Computed values

r²SCAN gives Ac3O4 [I-43d] a ΔH_f of -3.15 eV per atom.
r²SCAN+D4 gives CuSb2Te [R-3m] a ΔH_f of -0.01 eV per atom.